{"compound": "ZrMoN2", "space_group": "P-6", "method": "PET-OMAD-S (machine-learned potential)", "volume [Å³ per atom]": 11.5}